Fr4RbBr5 (space group Immm), (001) surface, 12.8 Å film; HISS; calculated band gap 4.92 eV
Sc3Se (space group No. 63), (001) slab, slab thickness = 16.9 Å; r²SCAN; calculated band gap 0.00 eV
InGaAlSb3 (space group No. 38), (010) slab, slab thickness = 8.7 Å; HSE06; calculated band gap 0.00 eV
RhAu8 (space group No. 139), (001) slab, slab thickness = 8.1 Å; N12; calculated band gap 0.00 eV
MoCo2Al (space group P4/mmm), (110) surface, 9.5 Å film; HISS; calculated band gap 0.00 eV
FeNi5 (space group No. 123), (110) slab, slab thickness = 10.4 Å; HSEsol; calculated band gap 0.00 eV
SiS2, film, in (010) orientation,, ~12 Å thick, outermost S replaced by O; HISS; calculated band gap 4.71 eV
VFeSb (space group No. 194), (10-10) slab, slab thickness = 11.3 Å; r²SCAN; calculated band gap 0.00 eV
Sr2Pd (space group No. 62), (001) slab, slab thickness = 14.5 Å; r²SCAN; calculated band gap 0.00 eV
Sr3Au2Sn (space group No. 123), (101) slab, slab thickness = 10.8 Å; GGA-PBEsol; calculated band gap 0.00 eV
AuCu (space group No. 141), (101) slab, slab thickness = 10.3 Å; HSE06; calculated band gap 0.00 eV
YFeCrSi2 (space group I-4m2), (100) surface, 7.7 Å film; LDA; calculated band gap 0.00 eV
ZnBi2O6 (space group P-31m); PBEsol+U; calculated band gap 0.00 eV [expt.: ZnBi2O6 (P42/mnm): optical gap = 1.53 eV (diffuse reflectance)]
NpSeO5 (space group No. 11), free-standing 2D crystal, 1 ML; HSE06+D3(BJ) (remark: doubtful: the result may owe much to the strain of another method's geometry); calculated band gap 3.39 eV
CaMnFeGe2 (space group I-4m2), (100) surface, 3.9 Å film; HSE06; calculated band gap 0.00 eV
Sc4ZrPd5 (space group No. 123), (101) slab, slab thickness = 9.5 Å; HSE06; calculated band gap 0.00 eV
Ti2SnN, film, in (11-20) orientation,, roughly 8 angstroms thick, using the ordered phase's crystallographic axes, outermost tin atoms replaced by silicon; r²SCAN; calculated band gap 0.00 eV
AgNiO2 (space group No. 12), (100) slab, slab thickness = 15.6 Å; HSE06; calculated band gap 1.07 eV
Cs2MgCrH6 (space group No. 164); LAK; calculated band gap 0.77 eV
SnGeSTe (space group No. 6), free-standing 2D crystal, 2-layer slab; rVV10; calculated band gap 0.21 eV
Hf2NiSi2 (space group No. 127); MS-B86bl; calculated band gap 0.00 eV
Zr2Ni2Sb (space group No. 127), (101) slab, slab thickness = 9.6 Å; HSE06; calculated band gap 0.00 eV
SrMgZn (space group No. 187), (11-20) slab, slab thickness = 4.8 Å; r²SCAN; calculated band gap 0.00 eV
NaBa2RuO6 (space group Fm-3m), (110) surface, 5.8 Å film; r2SCAN+rVV10; calculated band gap 0.17 eV
KMnF4 (space group No. 14), (010) slab, slab thickness = 3.8 Å; PBEsol+U; calculated band gap 2.72 eV
Ir2Co (space group No. 12), (100) slab, slab thickness = 4.7 Å; r²SCAN; calculated band gap 0.00 eV
Cr2Pd4AgAu (space group No. 139); GGA-PBEsol; calculated band gap 0.00 eV
HgTl4S2 (space group No. 2); r²SCAN; calculated band gap 0.57 eV
Ba6Sr8Ca (space group No. 148), (10-11) slab, slab thickness = 8.6 Å; sX-LDA; calculated band gap 0.00 eV
Ba2ScSnO6 (space group No. 123); HISS; calculated band gap 0.00 eV
TiCu2Ga (space group No. 225), (110) slab, slab thickness = 6.3 Å; r2SCAN+D3(BJ)-ATM; calculated band gap 0.00 eV
MgCdO2 (space group No. 59), (100) slab, slab thickness = 9.4 Å; HSE06; calculated band gap 1.57 eV